crystal  symmetry  theory  remark  result
Fm3̄m MgO(100)/I4/mmm Ba₂PbO₄(001)  -  r2SCAN+rVV10  -  work of separation 0.708 J/m²; shortest distance across 2.17 Å; interface dipole 1.51 eV
Sc3AlO6  R3  r2SCAN  -  computed least direct gap 5.02 eV
Cmc2₁ Sr₂Nb₂O₇(010)/F4̄3m GaAs(110)  -  r2SCAN+rVV10  -  work of separation 0.820 J/m²; shortest distance across 2.08 Å; interface dipole -1.38 eV
a-Hf₂Nb₂O₉/4H-SiC heterojunction  -  r2SCAN with hybrid band edges  a learned potential made the glass  hole barrier 2.25 eV
MoSi2 on InAlP2(110)  -  r2SCAN with HSE06 band edges  this method failed a lab check: a barrier's change between two contacts on one III–V crystal; this method failed a lab check: a barrier's change between two nitrides or other such compounds on Si or Ge  electron barrier 1.00 eV; hole barrier 1.23 eV
P2₁/m ZrSe₃(001)/Pm3̄m SrTiO₃(110)  -  r2SCAN+rVV10  -  work of separation 0.378 J/m²; shortest distance across 3.33 Å; interface dipole -0.231 eV
β-Ga0.5Al1.5O3/β-Al1.25In0.25Ga0.5O3, pseudomorphic on β-Ga0.5Al1.5O3(001)  -  a dielectric-dependent hybrid with spin–orbit coupling  -  electron barrier from the first layer into the second -0.761 eV; computed first layer's gap 7.04 eV; computed second layer's gap 6.09 eV
LaVGe3  P63/mmc  r2SCAN  -  net moment 0.00 μB/atom
Fm3̄m Cu(111)/R3̄m NaLuS₂(0001)  -  r2SCAN+rVV10  this method failed a lab check: work of separation  work of separation 0.453 J/m²
KTaO₃(110) (cubic perovskite type) covered by Au(111)  -  r2SCAN+rVV10  this method failed a lab check: a work of adhesion's change between two substrates  work of separation 0.540 J/m²; work of adhesion (at most twice the metal's surface energy) 0.544 J/m²; contact angle 124 degrees
P6₃/mmc NiAs(101̄0) contact to Fddd RuGa₂(111)  -  r2SCAN+rVV10 with HSE06 band edges  this method failed a lab check: a barrier's change between two metals on one substrate  electron barrier 0.900 eV; hole barrier -0.310 eV
Immm Na₂PtO₂(011)/I4̄2d AgAlS₂(101)  -  r2SCAN+rVV10  -  work of separation 0.755 J/m²; shortest distance across 2.25 Å; interface dipole -2.02 eV